DFT results

According to PBEsol, NbCrS₄ (No. 65) (-1% uniaxial strain along [001]) has a largest Cr–ligand distance in the first coordination shell of 2.348 Å and an average transverse strain of 0.239 %.
According to PBE, CrVH (No. 8) (+3% biaxial strain in the (001) plane) has a largest Cr–ligand distance in the first coordination shell of 1.747 Å and an out-of-plane strain ε⊥ for the (001) orientation of -2.661 %.
At the PBE level, Cr₃B₄ (No. 71) (+2% biaxial strain in the (001) plane) shows a largest Cr–ligand distance in the first coordination shell of 2.338 Å and an out-of-plane strain ε⊥ for the (001) orientation of -1.050 %.
According to r2SCAN, TaWCr2P4 (Amm2) has a largest Cr–ligand distance in the first coordination shell of 2.387 Å.
At the PBEsol level, TiCrCN (No. 8) (+1% biaxial strain in the (001) plane) shows a largest Cr–ligand distance in the first coordination shell of 2.110 Å and an out-of-plane strain ε⊥ for the (001) orientation of -0.565 %.
At the r2SCAN+rVV10 level, Cr2OSI2 (Pmm2) (at 2 GPa) shows a largest Cr–ligand distance in the first coordination shell of 2.315 Å and a ΔV/V0 of -5.353 %.
At the PBEsol level, KLaCrO3 (C2) (+1.6% biaxial strain in the (001) plane) shows a largest Cr–ligand distance in the first coordination shell of 1.997 Å and an out-of-plane strain ε⊥ for the (001) orientation of -0.657 %.
According to PBEsol, NaCrO2 (C2/m) (-3% biaxial strain in the (001) plane) has a largest Cr–ligand distance in the first coordination shell of 1.985 Å and an out-of-plane strain ε⊥ for the (001) orientation of 1.897 %.
At the PBEsol level, CrSb₂ (No. 34) (-3.6% uniaxial strain along [010]) shows a largest Cr–ligand distance in the first coordination shell of 2.658 Å and an average transverse strain of 0.889 %.
At the LDA level, CrPdO₂ (No. 12) (+1.5% uniaxial strain along [010]) shows a largest Cr–ligand distance in the first coordination shell of 1.938 Å and an average transverse strain of -0.368 %.
At the PBE level, TaTi₂CrC₄ (No. 65) (-2% uniaxial strain along [001]) shows a largest Cr–ligand distance in the first coordination shell of 2.135 Å and an average transverse strain of 0.425 %.
At the PBEsol level, CrCo₂CuO₄ (No. 12) (+1% biaxial strain in the (001) plane) shows a largest Cr–ligand distance in the first coordination shell of 1.893 Å and an out-of-plane strain ε⊥ for the (001) orientation of -0.997 %.
At the LDA level, CrNb₃Hf₃N₇ (No. 8) (+1.5% biaxial strain in the (010) plane) shows a largest Cr–ligand distance in the first coordination shell of 2.308 Å and an out-of-plane strain ε⊥ for the (010) orientation of -1.055 %.
At the PBE level, CrMo₂NbN₄ (No. 10) (+3% biaxial strain in the (100) plane) shows a largest Cr–ligand distance in the first coordination shell of 2.144 Å and an out-of-plane strain ε⊥ for the (100) orientation of -1.837 %.
According to PBEsol, CrTi₂Zr₂N₅ (No. 71) has a largest Cr–ligand distance in the first coordination shell of 2.183 Å.
According to PBEsol, Na3Cr3GeO8 (P2/m) (+1% uniaxial strain along [010]) has a largest Cr–ligand distance in the first coordination shell of 2.005 Å and an average transverse strain of -0.213 %.